With r2SCAN+rVV10, we obtain for ScCu4In3O8 in P2/m a computed widest gap near the Fermi level of 0.942 eV and a computed gap between filled and empty levels of 0.942 eV.
Calculations on TiNbSb(100) surface in No. 129 (8.8 Å film) with optB86b-vdW yield a density of states within about 0.2 eV of the Fermi level of 1.002 states/eV per atom.
Calculations on Mn3BeSe4 in P-43m with r2SCAN (remark: not the ground state) yield a transverse speed of sound in a polycrystal of 2.309 km/s and an elastic Debye temperature of 269.3 K.
Calculations on Ta8Ni(110) surface in No. 139 (13.5 Å film) with HSEsol (remark: doubtful: it includes the strain energy of another functional's geometry) yield a surface energy of 3.03 J/m².
Calculations on Mg6Se4TeS in No. 8 with r2SCAN yield a formation energy of -1.41 eV per atom.
With vdW-DF-C09, we obtain for a neutral Pt vacancy (12-fold site) in Pt5TlAs in P4/mmm (28-atom cell, from the pure elements) (remark: doubtful: it includes the strain energy of another functional's geometry) a formation energy of 0.62 eV.
With PET-OMAD-S+D3(BJ) (machine-learned potential), we obtain for neutral Vac_Al (next to 4 P) in GaAl2P2Sb in No. 44 (30-atom cell, from the pure elements) a formation energy of 3.77 eV.
With HSE06, we obtain for Cd3HgSe2S2 in Amm2 a volume of 27.4 Å³ per atom.
With r2SCAN, we obtain for Te substituting for Cl (next to 6 Cs) in Cs3Ag2Cl3Br2 in Fmmm (1 in 9) (remark: doubtful: the run may have ended in a false, metastable or unconverged electronic or spin state) a computed widest gap near the Fermi level of 1.963 eV and a computed gap between filled and empty levels of 0.000 eV.
Calculations on CuZrP2(100) surface in No. 129 (7.1 Å film) with HSE06 (remark: doubtful: it includes the strain energy of another functional's geometry) yield a surface energy of 1.50 J/m².
With optB86b-vdW, we obtain for Sb8Te3 in No. 12 a density of states within about 0.4 eV of the Fermi level of 0.206 states/eV per atom.
Calculations on YAlSi(110) surface in No. 109 (7.2 Å film) with SOGGA yield a work function of 3.90 eV.
With HSE06, we obtain for Ba2GaSn6(110) surface in No. 225 (7.2 Å film) a computed band gap of 0.00 eV.
With r2SCAN, we obtain for Mg_Bi in Pd6ZnBi in No. 123 (1 in 4) a density of states within about 0.4 eV of the Fermi level of 0.705 states/eV per atom.
Calculations on Ruddlesden-Popper K3Ni2F7 with AM05 (remark: not the ground state) yield a largest spin moment on one atom of 1.686 μB.
With PBEsol, we obtain for HfFeNi4 in No. 160 a bulk modulus of 204 GPa.
With r2SCAN+D3(BJ), we obtain for an ultrathin sheet of TaO2I in No. 63 (1 layer) a formation energy of -2.43 eV per atom.
With HSE06, we obtain for AlB2-type MgB2(10-11) surface in No. 191 (6.3 Å film) (remark: doubtful: it includes the strain energy of another functional's geometry) a surface energy of 2.08 J/m².
With PBEsol, we obtain for La3Pt2NiSn3 in No. 189 an elastic constant C33 of 159.1 GPa, an elastic constant C44 of 54.01 GPa, a Poisson's ratio (Hill average) of 0.295, a longitudinal speed of sound in a polycrystal of 4.049 km/s, a transverse speed of sound in a polycrystal of 2.184 km/s and an elastic Debye temperature of 256.8 K.
With PET-OMat-S (machine-learned potential), we obtain for Pd_Ir in Y2IrRh in No. 225 (1 in 8) a substitution energy of -0.09 eV.
Calculations on an ultrathin sheet of AuTlBr4 in No. 12 (2 layers) with r2SCAN+rVV10 yield a mean distance to the nearest neighbour of 2.605 Å, a height between the outermost atoms of 9.902 Å and a mean spacing of the layers of 6.418 Å.
Calculations on La substituting for Eu in EuHCl in P4/nmm (1 in 8) with HSE06 yield a computed widest gap near the Fermi level of 1.108 eV and a computed gap between filled and empty levels of 0.000 eV.
Calculations on Au8ZnAl2(100) surface in No. 2 (9.0 Å film) with r2SCAN+SOC (remark: doubtful: the cells may differ in a second way, such as a distortion that only some of them made, so their differences needn't come from the stated change) yield a density of states within about 0.2 eV of the Fermi level of 0.276 states/eV per atom.
With PBEsol, we obtain for a neutral Ga vacancy in Mg4Au3Ga in P4/mmm (32-atom cell) a density of states within about 0.4 eV of the Fermi level of 0.276 states/eV per atom.
Calculations on MoWFe6Si4 in No. 139 with GAM yield a density of states within about 0.4 eV of the Fermi level of 0.653 states/eV per atom and an energy of mixing from WFe3Si2 and MoFe3Si2 in the P4/mmm structure of 0.174 meV/atom.
With WC, we obtain for Ti_Ta in Ta2Pt9Al in No. 123 (1 in 4) a density of states within about 0.4 eV of the Fermi level of 0.593 states/eV per atom.
Calculations on FeNiB in Pnma with PET-OMat-S (machine-learned potential) yield a formation energy of -0.24 eV per atom.
Calculations on neutral Vac_Sn (site 4 of 6) in Sn3Ge3Si in No. 8 (42-atom cell, from the pure elements) with PBEsol yield a formation energy of 1.32 eV.
Calculations on the (10-10) surface of ScNb2B6 in P6/mmm (4.6 Å film) with PBEsol yield a surface energy of 4.07 J/m².
Calculations on Ag3Cu3Pt in No. 63 with r2SCAN yield an energy of mixing from Ag3Cu4 and Ag3Pt4 in the I4/mmm structure of -69.95 meV/atom.
With r2SCAN, we obtain for a (100) slab of TiMn2Ga3 (about 8 Å thick ({110} on the underlying tetragonal axes)) (remark: doubtful) a work function of 4.26 eV.
With PBEsol, we obtain for N_O (2-fold site) in H8CdCuO4Cl4 in No. 2 (1 in 8) a net spin moment of the cell of 1 μB and a largest spin moment on one atom of 0.570 μB.